First-principles data

gaseous LuS⁺ (singlet, cation of: lutetium monosulfide) was studied in ωB97X-D3(BJ), where its interatomic distance d(Lu-S) equals 2.174 Å.